Simulation summary

Experiment gives unstrained SiC (3C, F-43m) a smallest direct gap of 6.0 eV (298 K). According to PBEsol, 21R-SiC (-0.8% biaxial strain in the (10-10) plane) has a computed smallest direct gap of 2.805 eV. At the HSE06@PBE level, CsPbI3 in I4/mcm shows a computed smallest direct gap of 2.049 eV.